Sr₂WO₄(O₂) in #14 was studied in hybrid DFT (HSE06), where its calculated E_g equals 4.59 eV.
ordered Ta₀.₇₅Nb₀.₂₅O₅As in #4 was studied in DFT (r2SCAN), where its calculated E_g equals 3.51 eV.
Sc2TiTa2S in P4/nmm was studied in DFT (PBEsol), where its calculated E_g equals 0.00 eV.
Within DFT (PBEsol), NiCu₄₄Ge₅ in #25 is found to have a calculated E_g of 0.00 eV.
CuV₂O₆ in #122 was studied in hybrid DFT (HSE06), where its calculated E_g equals 3.60 eV.
Mg34SiTe36 in P-4m2 was studied in hybrid DFT (HSE06), where its calculated E_g equals 1.64 eV.
Within DD-r2SCANH with spin-orbit coupling, Rb2Hg2PdI8 in C2/m is found to have a calculated E_g of 2.45 eV.
BiTcO₅ in #2 was studied in hybrid DFT (HSE06), where its calculated E_g equals 2.73 eV.